First-principles data

Im-3m Fe(110) on Cmc21 BaZnF4(010) | r2SCAN+rVV10 | shortest interatomic distance across the interface: 2.08 Å | interface dipole potential: 1.55 eV
film of cubic LaSn3(100) on cubic CaO(100) | r2SCAN+rVV10 | shortest interatomic distance across the interface: 2.58 Å | interface dipole potential: 1.58 eV
film of hexagonal MoP(10-10) on cubic In2O3(100) | r2SCAN+rVV10 | shortest interatomic distance across the interface: 1.57 Å | interface dipole potential: -0.320 eV
film of hexagonal WN(10-12) on cubic Ge(100) | r2SCAN+rVV10 | shortest interatomic distance across the interface: 2.47 Å | interface dipole potential: -0.00177 eV
film of tetragonal Pt2Si(112) on cubic BaSnO3(110), coincidence cell 3 | r2SCAN+rVV10 | shortest interatomic distance across the interface: 1.71 Å | interface dipole potential: 0.416 eV
film of cubic CaO(100) on SiO2(001) (I-42d) | r2SCAN+rVV10 | shortest interatomic distance across the interface: 1.71 Å
Im-3m V(110) on P63mc AlN(0001)A, fit 3 | r2SCAN+rVV10 | shortest interatomic distance across the interface: 1.86 Å | interface dipole potential: -0.502 eV
film of tetragonal V3B2(100) on trirutile MgSb2O6(001) | r2SCAN+rVV10 | shortest interatomic distance across the interface: 1.80 Å | interface dipole potential: -1.60 eV
film of hexagonal Ru(10-10) on α-B6O(10-11), coincidence cell 2 | r2SCAN+rVV10 | shortest interatomic distance across the interface: 2.16 Å | interface dipole potential: -0.198 eV
Fm-3m Al(111) on Pmc21 AlGaN2(110) [wurtzite (10-10)], fit 2 | r2SCAN+rVV10 | shortest interatomic distance across the interface: 1.92 Å | interface dipole potential: 0.0646 eV
R-3m PdCoO2(01-15) on Pnnm PtO2(110) | r2SCAN+rVV10 | shortest interatomic distance across the interface: 1.95 Å | interface dipole potential: -2.98 eV
film of trigonal Ta2C(01-11) on cubic SrS(100) | r2SCAN+rVV10 | shortest interatomic distance across the interface: 2.64 Å | interface dipole potential: 2.56 eV
film of bct In(101) on ReO3-type ScF3(110) | r2SCAN+rVV10 | shortest interatomic distance across the interface: 2.70 Å | interface dipole potential: -0.866 eV
film of cubic CdSe(110) on β-SiB3(010) | r2SCAN+rVV10 | shortest interatomic distance across the interface: 2.06 Å
film of orthorhombic CuSe2(010) on rhombohedral InF3(01-12) | r2SCAN+rVV10 | shortest interatomic distance across the interface: 1.97 Å | interface dipole potential: -0.222 eV
film of Cu3Au-type NbIr3(100) on cubic BaZrO3(100) | r2SCAN+rVV10 | shortest interatomic distance across the interface: 2.11 Å | interface dipole potential: 2.08 eV
film of B1 LiF(100) on orthorhombic SrBi2Ta2O9(100) | r2SCAN+rVV10 | shortest interatomic distance across the interface: 1.97 Å | interface dipole potential: -1.11 eV
film of cubic SrF2(111) on SiO2(001) (P41212) | r2SCAN+rVV10 | shortest interatomic distance across the interface: 1.62 Å
film of TiO2(112) (I41/amd) on orthorhombic Bi2SiO5(100) | r2SCAN+rVV10 | shortest interatomic distance across the interface: 2.02 Å
film of cubic Fe(111) on rhombohedral CdCl2(0001) | r2SCAN+rVV10 | shortest interatomic distance across the interface: 2.43 Å | interface dipole potential: -0.108 eV
film of half-Heusler LiAlGe(100) on cubic Si(100) | r2SCAN+rVV10 | shortest interatomic distance across the interface: 2.42 Å
film of TiSi2(010) (Cmcm) on tetragonal SnF4(001) | r2SCAN+rVV10 | shortest interatomic distance across the interface: 1.77 Å | interface dipole potential: -3.43 eV
P63/mmc Ru(10-10) on P63mc AlN(10-10), fit 2 | r2SCAN+rVV10 | shortest interatomic distance across the interface: 2.02 Å | interface dipole potential: 0.587 eV
Fm-3m CoSi2(111) on P63/mmc BN(0001) | r2SCAN+rVV10 | shortest interatomic distance across the interface: 3.46 Å | interface dipole potential: 0.487 eV